DFT results

α-aluminum(III) oxide, P substituting for Al (P_Al), total spin moment of 1 μB in the -3 charge state and 0 μB in the -4 charge state | r²SCAN (remark: one charge is never the lowest (negative U); an unsure charge correction; such barriers missed their lab check, and real ones can be far lower) | Eb,n (classical, CC diagram, q = -3 before capture) 0.19 eV | activation barrier for capture of an electron at charge -3, Marcus model 0.16 eV
reaction Ir(Cp)* → Ir(cyclo[CCHCHCHCH])* + H* on Si-terminated IrSi(011) (axes b < a < c) | optB88-vdW//rev-vdW-DF2 (remark: the same calculation in rev-vdW-DF2 missed its lab check) | activation energy from the adsorbed reactant 1.59 eV
amorphous In-Ga-Zn oxide (In:Ga:Zn = 2:1:2), O atom (bonded to 2 In, 1 Ga and 1 Zn; 3.24 Å from the defect) at an O vacancy (charge +2; the missing O was bonded to 2 In, 1 Ga and 1 Zn; nearest metals Zn at 1.9 Å, Ga at 2.0 Å, In at 2.4 Å, In at 2.6 Å and Ga at 3.3 Å) | r²SCAN (remark: such values missed their lab check; a learned potential made the glass; the sign means little, as η is near 1) | ¹⁷O quadrupole coupling constant (C_Q) 2.80 MHz | EFG asymmetry parameter η 0.99
amorphous multicomponent oxide with In, Ga and Zn cations in a mole ratio of 1:1:2, Zn atom (bonded to 4 O; 3.78 Å from the defect) at interstitial H (charge -1; as H on metal; nearest metals Zn at 1.7 Å, Zn at 1.8 Å, Ga at 2.2 Å, Zn at 2.9 Å and Zn at 3.1 Å) | r²SCAN (remark: not checked against measurements; a learned potential made the glass; usually not the lowest form at this charge; includes a lasting rearrangement of the glass; without the cell's charged background, about 0.2 eV higher per unit of positive charge; with the core hole its sign may differ) | initial-state chemical shift of the Zn 1s binding energy from its mean in the defect-free film 0.26 eV | defect-induced initial-state shift in the Zn 1s binding energy of the same atom -0.53 eV
a-InGaZnO4 at a low density of 5.53 g/cm³, O atom (bonded to 3 In and 1 Zn at 2.12 to 2.18 Å), no defects, quench #6 | r²SCAN (remark: such values missed their lab check; a learned potential made the glass) | ¹⁷O quadrupole coupling constant (C_Q) 2.54 MHz | EFG asymmetry parameter η 0.23
ZrO2 (polar orthorhombic Pca2₁) doped with Sc on 6.25% of the cation sublattice and charge-balanced by vacancies on 1.56% of O sites, Zr30Sc2O63 SQS (one configuration), (001) film strained biaxially by +1%, collective polarization reversal with role reversal of polar and spacer layers | PBEsol (remark: not checked against measurements) | polarization reversal barrier 32.3 meV per formula unit | energy of the switched state referenced to the as-built state, dopants staying on the same sites 10.4 meV per formula unit | half of the polarisation reversal 2P_s along the c-axis 46.7 μC cm⁻²
Be-doped wurtzite GaN with 12.5% cation substitution and compensating N vacancies on 4.17% of N sites, zero stress, one Ga42Be6N46 SQS supercell, coherent switching path through the planar layered-hexagonal structure | r2SCAN+rVV10 | volume per cation at the transition state 21.72 Å³ | saddle-point c/a ratio 1.427 | computed electronic band gap (at the transition state) 1.14 eV
CF adsorbed on amorphous SiO2 with 4.1 OH per nm², coverage 0.69 per nm², intact | r2SCAN+rVV10 (remark: one small patch, and a learned potential made the glass; the surface is metastable, as it has a lower form; at best metastable, as a reacted form is lower in r2SCAN+rVV10) | deformation energy of the substrate 0.10 eV | deformation energy of the adsorbate 0.00 eV | interaction energy (E_int) of the distorted fragments, adsorbate and surface -0.60 eV | change in nonlocal dispersion energy on adsorption -0.08 eV | zero-point energy change upon adsorption (ΔZPE) 0.04 eV | highest harmonic wavenumber of the adsorbate 1275 cm⁻¹
HI on I-precovered Mo(110) (6.2 I/nm²), supercell area of 1.12 nm² | rev-vdW-DF2 (remark: this method missed its lab check on clean surfaces) | adsorbate binding energy (negative = attractive) -0.31 eV
amorphous In-Ga-Zn oxide (In:Ga:Zn = 1:2:1), Zn atom (neighbours O at 1.99, 2.01, 2.10 and 2.11 Å; H at 1.82 Å; nearest metal Zn at 2.92 Å; 1.82 Å from the defect) at interstitial H (charge -1; as H on metal; nearest metals Zn at 1.8 Å, In at 1.9 Å, Zn at 2.8 Å, Ga at 3.0 Å and Zn at 3.2 Å) | HSE06 on r2SCAN geometries (remark: such values missed their lab check; a learned potential made the glass; usually not the lowest form at this charge; includes a lasting rearrangement of the glass) | ⁶⁷Zn C_Q 13.0 MHz | EFG asymmetry parameter η 0.61
hydroxylated bixbyite In2O3(111), with 3.4 bridging OH per nm², after adsorbing 2.3 HF per nm², 1.78 nm² cell | r2SCAN+rVV10 (remark: a rebuilt layer, which a real surface needn't reach; from a provisional projection) | bond-averaged H-O ICOHP for added H atoms with O coordination number 1 -9.12 eV | ICOBI bond index of the H–O bonds, averaged over added H with O coordination number 1 0.75
amorphous multicomponent oxide with In, Ga and Zn cations in a mole ratio of 3:1:2, In atom (bonded to 4 O at 2.05 to 2.15 Å), no defects, quench #1 | r2SCAN with semicore states (remark: such values missed their lab check, which had only other elements; a learned potential made the glass; the sign means little, as η is near 1) | ¹¹⁵In quadrupole coupling C_Q (eQV_zz/h) 298 MHz